DFT results

We ran r²SCAN on H-decorated B_Ge near the (001) Ge–GeO2 interface (3.6 Å deep in Ge, measured from interface 1) (remark: one site in one model; not checked against measurements) and found that its E_bind (E_F at Ge VBM, relative to interstitial H at 6.3 Å depth in Ge, positive = bound) is 1.00 eV, its binding energy with respect to the hydrogen interstitial 6.3 Å deep in the germanium (positive when bound) for a Fermi level in the middle of the germanium band gap is 1.00 eV and its energy cost of moving the bound H to an interstitial site 6.3 Å into the Ge when the Fermi level lies at the Ge conduction band minimum (CBM) is 0.81 eV.